Calculations on the band of the twist of CH2 bonded to two C (mixed with the wag of CH2 bonded to C and Si; one mode per cell) at the reacting site after the step O-H* + Si(nPr)(OMe)3 → O-Si(nPr)(OMe)2* + MeOH on α-cristobalite SiO2(101) with 4.9 single silanols per nm² (1.6 nm² cell) with PBEsol (remark: not checked against measurements; the product may have lower forms; rough, from few k-points) yield an IIR per cell (in-plane, x + y) of 2.8 km/mol.
Calculations on the band of the twist of SiH2 bonded to Cl and Si (one mode per cell) at the reacting site after the step SiH2Cl2(g) → SiH2Cl* + Cl* (at two bonded surface atoms (bare Si and bare Si)) on otherwise H-covered Si(110) (1.3 nm² cell) with rev-vdW-DF2 (remark: not checked against measurements; the product may have lower forms) yield an infrared intensity per cell for polarization perpendicular to the surface of 1.1 km/mol.
Calculations on the band of the rock of SiH3 bonded to N (the lower in wavenumber of 2 such; one mode per cell) at the reacting site after the step N-H* + SiH3(NiPr2) → N-SiH3* + HNiPr2 on β-Si3N4(0001) with NH2 and NH coverages of 6.0 and 6.0 nm⁻² (1.5 nm² surface cell) with rev-vdW-DF2 (remark: not checked against measurements; the product may have lower forms) yield an infrared intensity per cell for polarization perpendicular to the surface of 0.5 km/mol.
Calculations on the band of the rock of CH3 bonded to N (mixed with the antisymmetric deformation of CH3 bonded to N; the highest in wavenumber of 3 such; one mode per cell) at the reacting site after the step O-H* + SiMe2(NMe2)2 → O-SiMe2(NMe2)* + HNMe2 on hydroxylated α-Al2O3(0001) with a bridging OH density of 15.3 nm⁻² (1.4 nm² surface cell) with PBEsol (remark: not checked against measurements; the product may have lower forms; rough, from few k-points) yield an IIR per cell (in-plane, x + y) of 46 km/mol.